DFT results

Compound & Space group & System & Method & Result & measured \\
\hline
V5MnFe4 & P4/mmm & +1.5% biaxial strain in the (001) plane & PBEsol & lattice constant a 2.880 Å; lattice constant c 13.93 Å; density 7.658 g/cm³; mean distance to the nearest neighbour 2.464 Å; shortest distance from Fe to its first shell of neighbours 2.462 Å; longest distance from Fe to its first shell of neighbours 2.477 Å & - \\
La$_2$BiTe & Cmme, orthorhombic & (001) in-plane biaxial strain of -0.75% & r²SCAN & lattice constant a 9.242 Å; lattice constant b 13.07 Å; lattice constant c 9.353 Å; density 7.226 g/cm³; mean distance to the nearest neighbour 3.264 Å; shortest distance from Te to its first shell of neighbours 3.267 Å & - \\
C14 TaCo$_2$ & P6$_3$/mmc, hexagonal & - & r²SCAN & lattice constant a 4.711 Å; lattice constant c 7.706 Å; density 13.40 g/cm³; mean distance to the nearest neighbour 2.482 Å; shortest distance from Co to its first shell of neighbours 2.346 Å; longest distance from Co to its first shell of neighbours 2.365 Å & a = 4.797, c = 7.827 Å (α, MgZn2 type, X-ray diffraction); TaCo2 (α, MgZn2 type, P63/mmc): density 12.73 g/cm³ (X-ray density, X-ray diffraction) \\
Rb2MgIBr3 & Immm & at 1.5 GPa & r²SCAN & lattice constant a 5.218 Å; lattice constant b 5.588 Å; lattice constant c 16.80 Å; density 3.810 g/cm³; mean distance to the nearest neighbour 2.843 Å & - \\
TiCoPtAl & F-43m, cubic & - & PBEsol & lattice constant a 6.017 Å; density 10.03 g/cm³; mean distance to the nearest neighbour 2.605 Å; shortest distance from Ti to its first shell of neighbours 2.605 Å; longest distance from Ti to its first shell of neighbours 2.605 Å & - \\
Mo$_4$Mn$_5$CrFe$_2$ & C2/m, monoclinic & - & r²SCAN & lattice constant a 8.016 Å; lattice constant b 4.651 Å; lattice constant c 8.265 Å; density 9.389 g/cm³; mean distance to the nearest neighbour 2.453 Å; β of the conventional cell 109.3 ° & - \\
HfZr$_3$Ni$_2$Ge$_2$Si$_2$ & Cm, monoclinic & (010) in-plane biaxial strain of -1.5% & r²SCAN & lattice constant a 9.682 Å; lattice constant b 3.955 Å; lattice constant c 9.452 Å; density 8.015 g/cm³; mean distance to the nearest neighbour 2.477 Å; shortest distance from Hf to its first shell of neighbours 2.736 Å & - \\
Nb$_3$MoN$_4$ & P-6m2, hexagonal & (0001) in-plane biaxial strain of +1.5% & r²SCAN & lattice constant a 2.998 Å; lattice constant c 11.03 Å; density 8.327 g/cm³; mean distance to the nearest neighbour 2.206 Å; shortest distance from Mo to its first shell of neighbours 2.188 Å; longest distance from Mo to its first shell of neighbours 2.188 Å & - \\